- trigonal Ba2CaTe3 (P-3m1, no. 164), K atom occupying a Ba lattice site, in the growth that favours it most: r²SCAN+rVV10 with HSE06 band edges (remark: further charges may be stable) charge-state +1 formation energy (EF at the VB maximum) 1.20 eV, charge-state 0 formation energy (EF at the VB maximum) 0.73 eV, charge-state -1 formation energy (EF at the VB maximum) 0.94 eV
- orthorhombic K6ZnBi5 (Pmmn, no. 59), (001) surface, terminated by 2 Bi, with K beneath: r²SCAN+rVV10 out-of-plane displacement of outer bismuth atoms (positive away from the slab centre) -0.24 angstrom
- 211 MAX phase V2AlC, (10-11) surface, terminated by a half-occupied layer of C, with Al beneath: r²SCAN half the trace of the surface stress tensor (tensile positive) 1.3 N/m
- tetragonal HgBeTe2 (I-42d, no. 122), self-trapped electron polaron: r²SCAN+rVV10 (remark: no self-trapped carrier was found) polaron self-trapping energy 0.00 eV
- InP, O atom occupying a P lattice site next to an O atom occupying a P lattice site: HSE06 metastable E(2+/+) - E_VBM 0.77 eV, metastable E_CBM - E(2+/+) 0.58 eV, metastable E(+/0) - E_VBM 0.61 eV, metastable E_CBM - E(+/0) 0.74 eV
- monoclinic BaTi2O5 (C2, no. 5), neutral vacancy on the Ti sublattice, site 4c at 0.17 0.51 0.2, Ti-rich: r²SCAN formation energy 12.46 eV
- orthorhombic Ba2BiInSe5 (Cmc21, no. 36), (010) surface, Se-terminated, with Se beneath, from the bulk band edges: r²SCAN+rVV10 CBM depth below vacuum 4.53 eV
- AlN, Ca atom occupying an Al lattice site next to a Mg atom occupying an Al lattice site: HSE06 (remark: another spin is within 0.1 eV) μ_spin(q = +1) 1 μ_B, μ_spin(q = 0) 2 μ_B
- 6H-ZnS, S vacancy hopping, ion charge: -2, path: the easiest: HSE06 on a learned potential's paths migration energy barrier 1.64 eV
- Y2O3, O migration by the vacancy mechanism, bixbyite, charge +2: CCSD(T) embedded in RPA+ (remark: not checked against measurements) hopping barrier ΔE_mig (single hop, 3rd shortest distance, d = 3.12 Å) 0.58 eV
- monoclinic CaBi2O4 (C2/m, no. 12), (001) surface, O-terminated, with Bi beneath: r²SCAN half the trace of the surface stress tensor (tensile positive) 0.5 N/m
- cubic Fe3Ir (Fm-3m, no. 225), (111) surface, Fe-terminated, with Ir beneath: r²SCAN E_vac − EF 4.29 eV
- La3Pd2ZnIn3 (P-62m), (11-21) surface, ending in half a plane of ZnIn over 2 Pd: r²SCAN E_vac − EF 3.51 eV
- tetragonal Cd3BeTe4 (I-42m, no. 121), In atom occupying a Cd lattice site, site 4d at 0 0.5 0.25, in the growth that favours it most: r²SCAN+rVV10 with HSE06 band edges charge-state +1 formation energy (EF at the VB maximum) -0.77 eV, charge-state -1 formation energy (EF at the VB maximum) 2.84 eV, charge-state -2 formation energy (EF at the VB maximum) 5.62 eV, charge-state -3 formation energy (EF at the VB maximum) 7.88 eV
- tetragonal NdAg2Ge2 (I4/mmm, no. 139), (101) surface, terminated by a half-occupied layer of Nd, with Ag beneath: r²SCAN half the trace of the surface stress tensor (tensile positive) 0.4 N/m
- rhombohedral BaAl2O(BO3)2 (R32, no. 155), (10-14) surface, AlO-terminated, with O beneath: r²SCAN filled surface-state position with respect to the VB maximum 0.51 eV, E_CBM − ESS (lowest unoccupied surface state) 0.42 eV, half the trace of the surface stress tensor (tensile positive) 0.1 N/m
- rhombohedral MgAl2Se4 (R-3m, no. 166), Se self-interstitial: r²SCAN+rVV10 with HSE06 band edges (remark: further charges may be stable) E(0/−) - E_VBM 1.52 eV, E_CBM - E(0/−) 0.56 eV, E(−/2−) - E_VBM 1.54 eV, E_CBM - E(−/2−) 0.54 eV
- monoclinic TiTa2S6 (C2/m, no. 12): r²SCAN+rVV10 computed Eg^SOC 0.00 eV
- tetragonal Ni2B (I4/mcm, no. 140), (110) surface, terminated by 2 Ni, with Ni beneath: r²SCAN E_vac − EF 4.67 eV
- tetragonal Ba2Ag2NiO2Se2 (I4/mmm, no. 139), (103) surface, NiO-terminated, with BaAg beneath, from the bulk band edges: r²SCAN CBM depth below vacuum 3.93 eV
- NaCaB5O6(OH)6·5H2O (P-1): r²SCAN+rVV10 exfoliation energy without layer relaxation 71.3 meV Å⁻², bulk interlayer spacing 7.68 angstrom, shortest interlayer contact 1.65 angstrom
- β-Mg2P2O7 (C2/m, no. 12), N atom occupying an O lattice site, site 2c at 0 0 0.5, in the growth that favours it most: r²SCAN with HSE06 band edges (remark: further charges may be stable) charge-state 0 formation energy (EF at the VB maximum) 2.01 eV, charge-state -1 formation energy (EF at the VB maximum) 4.54 eV
- monoclinic Ti2Ir2BiAs (Pm, no. 6), S atom occupying an As lattice site, site 1b at 0.12 0.5 0.88, in the growth that favours it most: r²SCAN with HSE06 band edges (remark: further charges may be stable) charge-state +1 formation energy (EF at the VB maximum) 1.56 eV, charge-state 0 formation energy (EF at the VB maximum) 2.79 eV
- layered monoclinic GeS2, N atom occupying a S lattice site, site 4e at 0.07 0.17 0.6: r²SCAN+rVV10 with HSE06 band edges number of unpaired electrons in the +3 charge state 0.00, number of unpaired electrons in the +1 charge state 0.00, number of unpaired electrons in the 0 charge state 1, number of unpaired electrons in the -1 charge state 0.00